Calculated properties

[MACE-MPA-0 (machine-learned potential)] MoNb₁₀ [C2/m]: V/N = 17.9 Å3/atom
[MACE-MPA-0 (machine-learned potential)] Al₄MnPt₂ [R3̄m]: V/N = 15.4 Å3/atom
[PET-OMat-S (machine-learned potential)] Fe6Cr2MoMn3 [Immm]: V/N = 11.7 Å3/atom
[PET-OMat-S (machine-learned potential)] Co₄GaInY₄ [P4/m]: V/N = 19.3 Å3/atom